Calculated properties

Compound, System, Functional, Remark, Ru 3d5/2 core-level binding energy relative to E_F (calibrated against one experimental peak) [eV], ΔBE(Ru 3d5/2) vs. the substrate peak [eV]
Ru(0001) with a quarter monolayer of atomic oxygen adsorbed at hcp hollows in a (2×2) arrangement, "surface Ru atom (bonded to H, O and 9 Ru; 1.1 Å below the adsorbate-free surface's top heavy atom) beside the adsorbed product of the step MeOH → OMe* + H* (MeOH dissociates at a bond to H), coverage 0.99 per nm²", PBEsol ΔSCF on r²SCAN+rVV10 geometries, the product may have lower forms, 279.99, 0.00